Computed values

Within DFT (PBEsol), a neutral aluminum vacancy in ScIn2Al3N6 in No. 157 (36 atoms/cell) (remark: doubtful) is found to have a largest atomic spin magnetic moment of 0.432 μB.
Within hybrid DFT (HSE06), K2ReI3Cl3 in No. 42 is found to have a largest atomic spin magnetic moment of 2.671 μB.
A (110)-oriented surface of MoCoSi in No. 216 (9.7 Å slab) was studied in optB86b-vdW, where its largest atomic spin magnetic moment equals 0.041 μB.
Within DFT (PBEsol), nitrogen incorporated on the oxygen sublattice in α-quartz germanium oxide in No. 152 (with 5.56% nitrogen) (remark: doubtful) is found to have a largest atomic spin magnetic moment of 0.308 μB.
Hf8S11ClSe4 in No. 156 was studied in DFT (LDA) (remark: doubtful), where its largest atomic spin magnetic moment equals 0.000 μB.
KFeTe2 in No. 15 (biaxially strained by +3% in the (010) plane) was studied in DFT (PBE), where its largest atomic spin magnetic moment equals 2.965 μB.
Within HSE03, a neutral palladium vacancy in vacancy-ordered double perovskite Cs2PdI6 (36 atoms/cell) is found to have a largest atomic spin magnetic moment of 0.270 μB.
Within DFT (PBEsol), nitrogen incorporated on the oxygen sublattice (next to 3 Cd and 1 Sn) in cadmium metastannate in No. 12 (with 5.56% nitrogen) (remark: doubtful) is found to have a largest atomic spin magnetic moment of 0.484 μB.
A two-dimensional crystal of Cr2Cl3Br3 in No. 146 (2-layer-thick film) was studied in rev-vdW-DF2, where its largest atomic spin magnetic moment equals 2.877 μB.
A two-dimensional crystal of rhombohedral chromium(III) bromide (2-layer-thick film) was studied in SCAN, where its largest atomic spin magnetic moment equals 2.775 μB.
barium iron tantalate in No. 123 was studied in hybrid DFT (HSE06) (remark: not the ground state), where its largest atomic spin magnetic moment equals 4.236 μB.
Within hybrid DFT (HSE06), Na2NiGaF7 in No. 74 (remark: not the ground state) is found to have a largest atomic spin magnetic moment of 1.754 μB.